Simulation summary

1. Si3H8(a) → SiH3SiHSiH3(a) + H(a) on the Si-terminated (111) face of TiSi2, Strukturbericht C54: rev-vdW-DF2 (remark: it probably has a faster way to split) Si-H distance in the transition state (breaking bond) 2.39 Å, magnitude of the transition state's imaginary frequency (rigid slab) 20 cm-1, net Bader charge on the adsorbate in the transition state -0.67 e, zero-point correction to the forward barrier 0.01 eV